DFT results

Q: What does r2SCAN meta-GGA give for LaNi2PtB [#74]?
A: The bulk elastic modulus is 139 GPa.

Task: estimate the r2SCAN meta-GGA result for Cu2MgGeSe4 [I-42m].
Answer: bulk elastic modulus 63 GPa